formula	system	theory	remark	result
interstitial H near the interface of HfO2/SiO2 on Si0.5Ge0.5(001) strained to Si	1.3 Å into the amorphous SiO2 from interface 1, the upper (001) face of Si0.5Ge0.5 against SiO2, bonded to 1 Si at charge +1, bonded to 1 Si at charge -1	DFT-HSE06	one site in one model; one charge is only metastable; its rebonding leaves an atom further out short of a bond; this method missed its lab check; includes rebonding	Franck–Condon (vertical) charge transition level, 0 → -1, above the Si0.5Ge0.5 valence band edge 0.81 eV; Franck-Condon relaxation energy in charge state -1 after the vertical transition from 0 1.01 eV; mass-weighted structural difference between the equilibrium geometries in charge states 0 and -1 18.9 amu^½ Å
V_Si near the interface of SiO2 on a strain-relaxed Si0.5Ge0.5(001) substrate	0.8 Å into the Si0.5Ge0.5 from interface 2, at a site bonded to 1 Ge + 2 O + 1 Si	DFT-HSE06	one site in one model; one charge is only metastable; includes a wider rearrangement of the stack; this method missed its lab check	Franck–Condon (vertical) charge transition level, +2 → +1, above the Si0.5Ge0.5 valence band edge -0.12 eV; Franck-Condon relaxation energy in charge state +1 after the vertical transition from +2 0.17 eV; mass-weighted structural difference between the equilibrium geometries in charge states +2 and +1 3.0 amu^½ Å
Si vacancy near the heterointerface of Si0.5Ge0.5 coherently grown on Si(001)	distance into Si0.5Ge0.5 from interface 1: 2.1 Å, first coordination shell of 1 Ge and 3 Si	DFT-HSE06	one site in one model; this method missed its lab check	Franck–Condon (vertical) charge transition level, -2 → -1, above the Si0.5Ge0.5 valence band edge 0.50 eV; Franck-Condon relaxation energy in charge state -1 after the vertical transition from -2 0.16 eV; mass-weighted structural difference between the equilibrium geometries in charge states -1 and -2 2.8 amu^½ Å